Computed values

Q: What does DFT-LDA give for Sr3Pd2Al9 in Immm?
A: The near-Fermi-level density of states (DOS, window half-width ≈ 0.4 eV) is 0.420 states/eV per atom.

Task: estimate the GGA-PBEsol result for TiV3C2As2 in Cm.
Answer: volume per atom 11.8 Å³ per atom

Task: estimate the r2SCAN+D3(BJ)-ATM result for Zr4Zn2In5 in P2/m.
Answer: near-Fermi-level density of states (DOS, window half-width ≈ 0.4 eV) 0.390 states/eV per atom

Q: What does r²SCAN give for Pb substituting for In (site 2 of 3) in In2AlP3 in C2 (1 in 16)?
A: The unit cell dimension a is 5.766 Å, the b lattice parameter is 17.34 Å, the c is 5.784 Å, the average distance from the dopant site to its 4 nearest neighbors is 2.682 Å and the relative change in volume per atom is 1.034 %.